Q: What does r²SCAN give for CoAlO2 [R-3m] (remark: the magnetic order is undecided)?
A: The maximum magnetic moment on an individual atom is 1.91 Bohr magnetons, the saturation magnetization is 0.59 T and the absolute DOS spin polarization at E_F is 100 %.

Q: What does r²SCAN give for Gd2Mn2O7 [#227]?
A: The maximum magnetic moment on an individual atom is 6.81 Bohr magnetons, the saturation magnetization is 1.87 T and the ferromagnetic stabilization energy relative to the lowest competing magnetic order is 4 meV per magnetic atom.

Task: estimate the r²SCAN result for MgHf18N12S15 [Cm] (remark: the magnetic order is undecided).
Answer: maximum magnetic moment on an individual atom 0.15 Bohr magnetons, saturation magnetization 0.03 T and absolute DOS spin polarization at E_F 33 %

Task: estimate the r²SCAN result for Pb2MnO4 [#135].
Answer: maximum magnetic moment on an individual atom 2.52 Bohr magnetons, saturation magnetization 0.00 T and ferromagnetic stabilization energy relative to the lowest competing magnetic order -5 meV per magnetic atom